Simulation summary

Crystal	Case	Method	Remark	Result
α-cristobalite SiO2(101) with 4.9 single silanols per nm²	etch step (*O)3TiF + HF(g) + H2O(g) → (*O)2TiF2···*OH + H2O(g) (HF adding across the Ti-O back bond, with H2O as the proton's relay; Ti in place of the reacting Si atom), 1.63 nm² cell	HSE06-D3(BJ)//r²SCAN+rVV10 with a ωB97M-V cluster correction	not checked against measurements	energy of the separated products relative to the separated reactants -0.61 eV; reaction energy from separated reactants to adsorbed products -1.36 eV
amorphous indium-zinc oxide (2:1 In:Zn)	In atom (bonded to 5 O and 1 H; to 6 O without the defect; 1.90 Å from the defect) at an O vacancy holding one H (charge -1; as H on metal; the missing O was bonded to 3 In and 1 Zn; nearest metals Zn at 1.8 Å, In at 1.8 Å, In at 2.2 Å, Zn at 2.9 Å and In at 3.2 Å)	r²SCAN	not checked against measurements; a learned potential made the glass; it may ionize in a larger cell; metals trap two of the electrons, and in HSE06 such forms are almost never as stable as charge +1; without the cell's charged background, about 0.2 eV higher per unit of positive charge; with the core hole its sign may differ	In 1s XPS binding energy shift (initial-state approximation) referenced to the mean of all In sites in the defect-free film 0.35 eV; initial-state In 1s core-level binding energy shift relative to the same atom in the defect-free structure 0.29 eV